First-principles data

| Formula | Case | Functional | Remark | Result |
|---|---|---|---|---|
| clean Si(001)-(2×1) with one subsurface As atom just below the reaction site | reaction AsH3(g) → AsH2* + H* (dissociative adsorption) at the two atoms of one dimer (bare Si and bare Si), surface cell area 2.36 nm² | transition-state theory on r²SCAN+rVV10 | this method missed its lab check on barriers | log rate (base 10, s⁻¹ per free site) with the gas at 1 Torr as the initial state, at 400 °C 4.4; log rate (base 10, s⁻¹ per free site) with the gas at 1 Torr as the initial state, at 600 °C 3.9; log rate (base 10, s⁻¹ per free site) with the gas at 1 Torr as the initial state, at 800 °C 3.7; log rate (base 10, s⁻¹ per free site) with the gas at 1 Torr as the initial state, at 1000 °C 3.6; log10(k/s⁻¹) from the adsorbed state at 400 °C 8.4; log10(k/s⁻¹) from the adsorbed state at 600 °C 9.4 |
| wurtzite Al0.75Sc0.25N(0001) film sandwiched between two Ni(111) electrodes under short-circuit boundary conditions | 8 cation planes thick, ordered alloy with zigzag chains of the rarer cation, fcc Ni strained to fit the film, abrupt single-domain model, at the interface that the polarization points away from | r²SCAN+rVV10 | not checked against measurements | 2D density of N(film)···Ni(electrode) close contacts 19.5 per nm²; shortest N(film)–Ni(electrode) distance 2.01 Å; average N–Ni contact length (N in the film, Ni in the electrode) 2.09 Å; 2D density of Al(film)···Ni(electrode) close contacts 16.7 per nm²; shortest Al(film)–Ni(electrode) distance 2.54 Å; average Al–Ni contact length (Al in the film, Ni in the electrode) 2.71 Å |
| Lu-doped wurtzite AlN with Lu on 33.3% of cation sites | (0001) thin film, in-plane biaxial strain -1%, one Al32Lu16N48 quasirandom supercell, homogeneous ferroelectric switching along the path through the planar h-BN-like configuration | HSE06 on r²SCAN+rVV10 geometries | not checked against measurements | ferroelectric switching energy barrier 397.7 meV per formula unit |
| (0001) Al0.25Ga0.75N capped with Al2O3 | O atom (bonded to 2 Al at 1.70 to 1.73 Å with an angle of 133°; 1.5 Å from the defect's centre; 4.9 Å into the amorphous Al2O3 from the interface at the Ga face (0001) of Al0.25Ga0.75N) at an O vacancy (charge +1; spin moment 1 μB; 4.8 Å into the amorphous Al2O3 from the interface at the Ga face (0001) of Al0.25Ga0.75N) in a stack | r²SCAN ΔSCF on HSE06 geometries | atoms' shifts narrowly missed their lab check; one small model of the interface; the glass has partly ordered; the mean of any spin-split line; atoms move off their sites | ΔBE(O 1s) vs. the interior mean of defect-free amorphous Al2O3 -0.64 eV |